Simulation summary

PH3 on beta-Si3N4 (0001) having 6.0 NH2/nm² plus 6.0 NH/nm², molecular adsorption, coverage 0.67 nm⁻² by r2SCAN+rVV10 => net Bader charge on the adsorbate -0.02 e, vacuum level shift on adsorption 0.14 eV
flake-C13 adsorbed on Rh(211), flake-C13: three fused rings of six bare carbon atoms, around one that they share by rev-vdW-DF2 => net Bader charge on the adsorbate -1.74 e, work function change on adsorption (one adsorbate per 1.78 nm²) 0.14 eV, highest harmonic wavenumber of the adsorbate 1332 cm-1